First-principles data

formula	case	method	remark	¹⁷O quadrupole coupling constant (C_Q) [MHz]	EFG tensor asymmetry
low-density a-InGaZnO4 (ρ = 5.53 g/cm³)	O atom (bonded to 2 In and 1 Zn; to 3 In and 1 Zn without the defect; 2.39 Å from the defect) at an O vacancy holding one H (charge -1; as H on metal; the missing O was bonded to 3 In and 1 Ga; nearest metals Ga at 2.0 Å, In at 2.2 Å, In at 2.3 Å, In at 2.7 Å and In at 3.0 Å)	r2SCAN meta-GGA	such values missed their lab check; a learned potential made the glass; metals trap two of the electrons, and in HSE06 such forms are almost never as stable as charge +1	3.11	0.89